crystal  space group  case  functional  remark  diffusion activation energy at constant vacancy concentration [eV]
IrAl  Pm-3m, cubic  Bi diffusing by the vacancy mechanism, occupying the Al lattice site, associated with a missing Al atom  RPBE on r2SCAN geometries  the same calculation in r2SCAN missed its lab check; an upper bound  1.24
RhSi  Pnma  Co migration by the vacancy mechanism, on Rh's site, paired with a vacancy of Rh, axes b < a < c  optB86b-vdW on r2SCAN geometries  the same calculation in r2SCAN missed its lab check; an upper bound  2.78
Ta2N  P-31m  Ir migration by the vacancy mechanism, on Ta's site, paired with a vacancy of Ta  optB86b-vdW on r2SCAN geometries  the same calculation in r2SCAN missed its lab check  2.72
MoSi2  I4/mmm, tetragonal  Hf diffusing by the vacancy mechanism, occupying the Mo lattice site, associated with a missing Mo atom  r2SCAN meta-GGA  this method missed its lab check; may not be converged with the cell's size; an upper bound  6.07
TiSi2  Cmcm, orthorhombic  Ca diffusing by the vacancy mechanism, substituting for Si, with an Si vacancy partner, cell setting a < c < b  r2SCAN meta-GGA  this method missed its lab check  0.49
Mo3Si  Pm-3n, cubic  Sn diffusing by the vacancy mechanism, occupying the Mo lattice site, associated with a missing Mo atom  PBEsol on r2SCAN geometries  the same calculation in r2SCAN missed its lab check; an upper bound  1.88
ScAl  Pm-3m, cubic  Au diffusing by the vacancy mechanism, occupying the Al lattice site, associated with a missing Al atom  PBEsol on r2SCAN geometries  the same calculation in r2SCAN missed its lab check; the whole cell distorts, so it may depend on the cell's size; an upper bound  2.42
V2N  P-31m  Ca migration by the vacancy mechanism, on V's site, paired with a vacancy of V  PBEsol on r2SCAN geometries  the same calculation in r2SCAN missed its lab check  2.23
Ni2Al3  P-3m1, trigonal  Ta diffusing by the vacancy mechanism, occupying the Ni lattice site, associated with a missing Ni atom  PBEsol on r2SCAN geometries  the same calculation in r2SCAN missed its lab check; may not be converged with the cell's size; an upper bound  0.85
TaSi2  P6222  Ga migration by the vacancy mechanism, on Si's site, paired with a vacancy of Si  PBEsol on r2SCAN geometries  the same calculation in r2SCAN missed its lab check  0.75
CuAl2  I4/mcm, tetragonal  La diffusing by the vacancy mechanism, occupying the Al lattice site, associated with a missing Al atom  optB86b-vdW on r2SCAN geometries  the same calculation in r2SCAN missed its lab check; an upper bound  0.45
Ta2AlC  P63/mmc  Os migration by the vacancy mechanism, on Al's site, paired with a vacancy of Al  PBEsol on r2SCAN geometries  the same calculation in r2SCAN missed its lab check  1.08
VN  P-6m2, hexagonal  Pd diffusing by the vacancy mechanism, occupying the N lattice site, associated with a missing N atom  RPBE on r2SCAN geometries  the same calculation in r2SCAN missed its lab check; an upper bound  2.12
V2AlC  P63/mmc, hexagonal  Ge diffusing by the vacancy mechanism, occupying the Al lattice site, associated with a missing Al atom  optB86b-vdW on r2SCAN geometries  the same calculation in r2SCAN missed its lab check  0.56
MoP  P-6m2, hexagonal  Ti diffusing by the vacancy mechanism, occupying the Mo lattice site, associated with a missing Mo atom  RPBE on r2SCAN geometries  the same calculation in r2SCAN missed its lab check; a structure wasn't relaxed in its final electronic state; a saddle isn't fully relaxed  3.82
TiTaN2  I41/amd, tetragonal  Sn diffusing by the vacancy mechanism, ordered alloy, substitutional on the N site, paired with a N vacancy  RPBE on r2SCAN geometries  the same calculation in r2SCAN missed its lab check  1.47
IrSi  Pnma, orthorhombic  Cu diffusing by the vacancy mechanism, Ir-site species + V_Ir pair, cell setting with b < a < c  PBEsol on r2SCAN geometries  the same calculation in r2SCAN missed its lab check; an upper bound  3.10
Ta2C  P-3m1  Au migration by the vacancy mechanism, on Ta's site, paired with a vacancy of Ta  PBEsol on r2SCAN geometries  the same calculation in r2SCAN missed its lab check  1.85
HfC  Fm-3m, cubic  Ga diffusing by the vacancy mechanism, occupying the C lattice site, associated with a missing C atom  r2SCAN meta-GGA  this method missed its lab check  3.27
ZrSi2  Cmcm, orthorhombic  Mn diffusing by the vacancy mechanism, Zr-site substitution with a V_Zr partner, c < a < b setting  PBEsol on r2SCAN geometries  the same calculation in r2SCAN missed its lab check  3.84
Ti2AlC  P63/mmc, hexagonal  Ge diffusing by the vacancy mechanism, occupying the Al lattice site, associated with a missing Al atom  RPBE on r2SCAN geometries  the same calculation in r2SCAN missed its lab check  0.73
NbB2  P6/mmm, hexagonal  Re diffusing by the vacancy mechanism, occupying the Nb lattice site, associated with a missing Nb atom  r2SCAN meta-GGA  this method missed its lab check; the ideal crystal is unstable in this method  4.88
Ni3Si  Pm-3m  K migration by the vacancy mechanism, on Ni's site, paired with a vacancy of Ni  RPBE on r2SCAN geometries  the same calculation in r2SCAN missed its lab check  0.44
TiC  Fm-3m, cubic  Ir diffusing by the vacancy mechanism, occupying the C lattice site, associated with a missing C atom  optB86b-vdW on r2SCAN geometries  the same calculation in r2SCAN missed its lab check  1.98
Nb4N3  I4/mmm, tetragonal  vanadium diffusing by the vacancy mechanism, occupying the Nb lattice site, associated with a missing Nb atom  RPBE on r2SCAN geometries  the same calculation in r2SCAN missed its lab check  3.05
RuSi  Pm-3m  Be migration by the vacancy mechanism, on Ru's site, paired with a vacancy of Ru  RPBE on r2SCAN geometries  the same calculation in r2SCAN missed its lab check; an upper bound  2.87
Ti5Si3  P63/mcm, hexagonal  Nb diffusing by the vacancy mechanism, occupying the Ti lattice site, associated with a missing Ti atom  RPBE on r2SCAN geometries  the same calculation in r2SCAN missed its lab check  2.82
NbC  Fm-3m, cubic  Pd diffusing by the vacancy mechanism, occupying the C lattice site, associated with a missing C atom  r2SCAN meta-GGA  this method missed its lab check  3.08
RhAl  Pm-3m, cubic  Sb diffusing by the vacancy mechanism, Sb substituting for Rh together with an Rh vacancy as the initial state, whose lowest-energy solute-vacancy complex places Sb on an Al site  r2SCAN meta-GGA  this method missed its lab check; may not be converged with the cell's size; an upper bound  3.10
Ni2Si  Pnma  Cr migration by the vacancy mechanism, on Ni's site, paired with a vacancy of Ni, axes b < a < c  PBEsol on r2SCAN geometries  the same calculation in r2SCAN missed its lab check  1.33
HfN  Fm-3m, cubic  Cr diffusing by the vacancy mechanism, occupying the Hf lattice site, associated with a missing Hf atom  r2SCAN meta-GGA  this method missed its lab check  3.53
Ti3SiC2  P63/mmc, hexagonal  Ta diffusing by the vacancy mechanism, Ta substituting for Si together with an Si vacancy as the initial state, whose lowest-energy solute-vacancy complex places Ta on an Ti site  r2SCAN meta-GGA  this method missed its lab check  1.25